compound  case  method  remark  result
amorphous In-Ga mixed oxide with a molar In-to-Ga ratio of 1:5  O atom (bonded to 2 Ga; 2.79 Å from the defect) at an O vacancy holding one H (charge -1; as H on metal; the missing O was bonded to 1 In and 2 Ga; nearest metals In at 1.8 Å, Ga at 2.0 Å, Ga at 2.2 Å, Ga at 3.3 Å and Ga at 3.5 Å)  HSE06 on r2SCAN geometries  such values missed their lab check; a learned potential made the glass; metals trap two of the electrons, and in HSE06 such forms are almost never as stable as charge +1  NQCC C_Q for ¹⁷O -6.15 MHz
pristine (110) facet of Ta  ordered monolayer of the amine C6H7N (R-NH2 → RNH2*, R = phenyl), Γ = 4.35 molecules nm⁻², 2/cell  r2SCAN+rVV10 on rev-vdW-DF2 geometries  not checked against measurements; not every molecule is bonded to the surface; a ring has leant over, and binds through its carbons  grafting energy per molecule from the vapour onto the ungrafted surface (favourable when negative) -1.94 eV